DFT results

* (C16H17ONSe)(C16H17O2N) [P1], (010) slab: r2SCAN+D4 surface energy 0.09 J m⁻²
* Ga2SbAsSe2 [P3m1]: HSE06 theoretical band gap 1.58 eV
* TlNi3S4 [Fmm2]: r2SCAN E_form -0.42 eV per atom
* Ti2PdSn [I4/mmm]: r2SCAN E_form -0.52 eV per atom
* Sb8Te (10-1) [C2/m]: r2SCAN+rVV10 WF 4.23 eV
* Ca2HfP2Se [P-3m1]: rev-vdW-DF2 E_form -1.55 eV per atom
* B7O3N5 [P-6m2]: r2SCAN E_form -1.73 eV per atom
* dysprosium sesquioxide [R-3m]: PBEsol shear modulus μ 43 GPa, E 118 GPa; vs expt.: Dy2O3 (Ia-3): shear modulus 65 GPa (ceramic, 298 K, extrapolated to zero porosity), Young's modulus 170.5 GPa (ceramic, pore-free)
* Ag2CdGeS4 [Pna2_1]: r2SCAN density ρ 4.76 g/cm³, E_compound − E_competing phases -14 meV per atom, atomization energy per atom 3.26 eV per atom; vs expt.: density 4.827 g/cm³ (orthorhombic, Pna2_1, X-ray density)
* Cd2ZnBeTe4 [I-4]: PBEsol incompressibility 48 GPa
* CsMgBi [P6_3/mmc]: r2SCAN+rVV10 minimum site-exchange energy of two unlike atoms 1.98 eV
* Ca2LaSbO6 [P2_1/c]: r2SCANh ε∞ 3.64, min ω_opt(Γ) 51 cm^-1, ω_max(Γ) with LO–TO splitting 717 cm^-1